First-principles data

According to HSE06 with spin-orbit coupling, Se4SnZr (space group No. 164) has a valley splitting at the valence band maximum (HSE06) of 0.000 meV, a Rashba character of the spin texture around the conduction band minimum in HSE06 of 0.00 % and a Rashba-like share of the spin pattern at the top of the valence band (HSE06 hybrid functional) of 0.00 %.